Calculated properties

DFT-PBEsol gives the silver cadmium aluminum sulfide AgCdAlS3 [Cm] (remark: doubtful) a static relative permittivity of 9.2. DFT-PBEsol gives Sr3BPO3 [P63/mmc] a static relative permittivity of 13.1. DFT-PBEsol gives calcium thioaluminate (CaAl2S4) [I422] a static relative permittivity of 12.3. DFT-PBEsol predicts that PbSbO2F [P21/m] has a static relative permittivity of 23.5. DFT-PBEsol predicts that SrHfV2O8 [C2/m] (-0.75% uniaxial strain along [001]) has a static relative permittivity of 13.3. DFT-r2SCAN predicts that Rb2PdHg2Cl8 [C2/m] (+0.75% shear strain between [010] and [001]) has a static relative permittivity of 7.6. DFT-PBEsol gives PtSr2TeO6 [C2/m] a static relative permittivity of 12.7. DFT-PBEsol predicts that the yttrium indium oxide YIn3O6 [R3] has a static relative permittivity of 13.9. DFT-r2SCAN gives Na2GeN2 [I4/mmm] (remark: doubtful) a static relative permittivity of 7.8. DFT-PBEsol predicts that CAS2 (CaAl2Si2O8) [P-3] has a static relative permittivity of 6.6. Experiment gives CaAl2Si2O8 (anorthite, P-1) a static permittivity of 6.9. DFT-PBEsol gives the indium aluminum arsenide InAl5As6 [C222] a static relative permittivity of 12.3. DFT-PBEsol predicts that Ba3Zn3AsP2H3 [R3] has a static relative permittivity of 17.1. DFT-r2SCAN predicts that the lithium mercury bromide Li2HgBr4 [I-42m] (pressurized to 1 GPa) has a static relative permittivity of 6.6. DFT-PBEsol gives BeMg3P2N6 [P1] a static relative permittivity of 9.9. DFT-PBEsol gives Ba6S5Te [C2/m] a static relative permittivity of 15.8. DFT-r2SCAN gives strontium diphosphate (Sr2P2O7) [C2/m] ([001]–[010] shear strain: +3.38%) a static relative permittivity of 8.0. In the lab, unstrained Sr2P2O7 (α, Pnma) shows a static permittivity of 7.1 (ceramic, microwave frequency). DFT-PBEsol gives Cd3PBrI2 [Pm] (+1.5% axial strain in the [010] direction) a static relative permittivity of 9.1. DFT-PBEsol gives the cesium lithium aluminum chloride Cs2LiAlCl6 [Fm-3m] a static relative permittivity of 17.0. DFT-PBEsol gives Cu2GaAlSe2S2 [P1] (remark: doubtful) a static relative permittivity of 10.9. r2SCAN+D3(BJ) gives rock-salt MgSe [Fm-3m] (+1.2% uniaxial strain along [001]) a static relative permittivity of 16.4. DFT-PBEsol predicts that Ta2O5 [Pmmn] (remark: doubtful: two programs disagree under PBEsol) has a static relative permittivity of 59.8. Experimentally, Ta2O5 (phase not stated) has a static permittivity of 25 (298 K, approximate). DFT-PBEsol gives ordered Ba0.75Ca0.25Te [Cmmm] a static relative permittivity of 13.8. DFT-r2SCAN predicts that B-V2O5 [C2/c] (+1.5% shear strain between [001] and [010]) has a static relative permittivity of 85.8. In experiments on unstrained V2O5 (Pmmn), the static permittivity is 13.84. r2SCAN+D3(BJ) predicts that N2H8AtCl [F-43m] has a static relative permittivity of 9.8. DFT-r2SCAN predicts that YTi2TaO8 [I-4m2] has a static relative permittivity of 20.3. DFT-r2SCAN predicts that orthorhombic LaYO3 [Pnma] has a static relative permittivity of 39.4. Experiment gives LaYO3 (Pnma) a static permittivity of 29 (film, La2O3 and Y2O3 combined 1:1). DFT-r2SCAN gives rhombohedral barium titanium oxide (+1.5% axial strain in the [11-20] direction) a static relative permittivity of 239.7. In the lab, unstrained BaTiO3 (trigonal perovskite, R3m) shows a static permittivity of 500 (173 to 203 K, approximate, below 100 MHz). DFT-r2SCAN predicts that Cd2Na4S2TeSe [Cm] has a static relative permittivity of 11.4. DFT-PBEsol gives LaLuV2O8 [I-4m2] (+1% biaxial strain in the (001) plane) a static relative permittivity of 13.4. DFT-PBEsol predicts that MgBa2S2I2 [I4/mmm] has a static relative permittivity of 12.0. DFT-r2SCAN predicts that K2TeSOF4 [Cm] has a static relative permittivity of 5.7. DFT-PBEsol gives the magnesium gallium oxide Mg3Ga2O6 [R3m] (-1.6% equibiaxial strain in (0001)) a static relative permittivity of 10.7.